Calculated properties

## Sn2SSe3 (C2)
PBEsol results
avg. NN distance at the Sn site (4 neighbors): 2.517 Å

## monoclinic ordered Sn₀.₂₅Si₀.₇₅ (C2)
PBE results
avg. NN distance at the Sn site (4 neighbors): 2.659 Å

## CdSnW2O8 (P2)
PBE results
avg. NN distance at the Sn site (4 neighbors): 2.358 Å

## monoclinic SnSiN₂O (Cc)
PBEsol results
avg. NN distance at the Sn site (4 neighbors): 2.012 Å